Simulation summary

| Crystal | Space group | Case | Method | Remark | ¹¹⁵In nuclear quadrupole coupling constant [MHz] | Voronoi atomic spin population ρ [electrons] |
|---|---|---|---|---|---|---|
| bixbyite In$_{2}$O$_{3}$ | Ia-3, cubic | $\mathrm{O_{i}}$–$\mathrm{Sn_{In}}$ complex, charge 0, spin 1/2, on the In site with 6 O at a mean 2.19 Å, about C1 symmetry, nucleus: In with 6 O at 2.11 to 2.22 Å, 2.11 Å from the atom with the most spin | DD-PBE0 on HSE06 geometries | this charge is never the stable one | 192 | -0.006 |